Task: estimate the transition-state theory on rev-vdW-DF2//r²SCAN+rVV10 (no better than guessing on published processes) result for the initial uptake of bis(acetylacetonato)dicarbonylruthenium with no inhibitor on clean Mo(110) compared with amorphous SiO2 with an OH density of 4.1 nm⁻² (partial pressure of the precursor: 10 Pa) (remark: this method missed its lab check on sticking probabilities; first steps on ideal surfaces, not a film's selectivity; one patch of a glass that a learned potential made; the slab has a lower form; this approach missed its lab check on selectivity; uptake on Mo(110) may be too high; uptake on SiO2 is rough).
Answer: orders of magnitude by which uptake on Mo(110) is faster than on SiO2 at 250 °C 11.5 and orders of magnitude by which uptake on Mo(110) is faster than on SiO2 at 350 °C 10.0